Computed values

tetragonal ZnAl₂Se₄ (zinc aluminum selenide) [I4₁/amd, tetragonal], phosphorus substituting for selenium (PSe), 1 out of 32 by DFT-r2SCAN (remark: doubtful: it includes the strain energy of another functional's geometry) -> substitution energy 2.26 eV
trigonal SnNi₂S₃ (tin nickel sulfide) [P3̄m1, trigonal] by rev-vdW-DF2 (remark: doubtful) -> largest spin moment on one atom 0.231 μB
V4C2Si [Cmcm], Sb substituting for Si, 1 in 6 by DFT-HSE06 (remark: doubtful: it includes the strain energy of another functional's geometry) -> substitution energy 2.36 eV
hexagonal Nb-Cu compound NbCu₂ [P6/mmm, hexagonal] by PET-OMAD-S (machine-learned potential) -> energy of formation 0.00 eV per atom
(101̄1)-oriented rhombohedral Au-Ag compound Au₇Ag₆ surface [R3̄m, rhombohedral], 4.6 Å thick layer by vdW-DF-C09 (remark: doubtful: the k-mesh, or the interpolation on it, may be too coarse) -> density of states within about 0.2 eV of the Fermi level 0.249 states/eV per atom
inverse spinel Co₂O₄Ti [Imma, orthorhombic], neutral oxygen vacancy defect (VO) (next to 3 Co and 1 Ti), 28-atom host supercell by GW (G0W0 from r²SCAN) (remark: not the ground state) -> calculated widest gap near the Fermi level 0.536 eV, calculated gap between filled and empty levels 0.536 eV
orthorhombic Ag₃PSe₄ [Pmn2₁, orthorhombic], gold substituting for silver (AuAg) (site 1 of 2), Au doping level: 16.7% by DFT-PBEsol -> calculated widest gap near the Fermi level 0.226 eV, calculated gap between filled and empty levels 0.226 eV
tetragonal La-Au-Ga compound LaAuGa₆ [P4/mmm, tetragonal] by LAK (remark: doubtful: it includes the strain energy of another functional's geometry) -> energy of formation -0.42 eV per atom
(010)-oriented monoclinic Sc₃Se₂Si surface [C2/c, monoclinic], 5.7 Å thick layer by DFT-PBEsol -> surface energy 1.59 J/m²
tetragonal Lu₂MnSe₄ (lutetium manganese selenide) [I4₁/amd, tetragonal], calcium substituting for lutetium (CaLu), 1 out of 8 by DFT-r2SCAN (remark: doubtful: it includes the strain energy of another functional's geometry) -> substitution energy 1.53 eV
WRh5 [P-62m], neutral W-on-Rh antisite (next to 10 Rh and 2 W), 36-atom cell by DFT-HSE06 -> density of states within about 0.4 eV of the Fermi level 0.711 states/eV per atom
orthorhombic K₂PdO₂ (potassium palladium oxide) [Cmc2₁, orthorhombic], neutral oxygen vacancy defect (VO) (7-fold site), 30-atom host supercell by DFT-HSE06 -> calculated widest gap near the Fermi level 2.291 eV, calculated gap between filled and empty levels 2.291 eV